DFT results

Formula; System; Theory; Remark; Attractive force drawing CuF back to the surface after 144.79 fs [eV/Å]
initially bare Cu(111), then modified (added F: 1.5 per nm²); recoil ejection of CuF from the surface, kick along the outward normal to the group CuF as a whole with ligands that it shared with its neighbours, which has 9 Cu-Cu and 2 F-Cu bonds to the surface and whose Cu lies 1.40 Å below the highest atom, 0.66 nm² cell at 0 K, one trajectory after a recoil of 5.423 eV; r2SCAN molecular dynamics; may be off, as the trajectory didn't conserve energy well; 0.44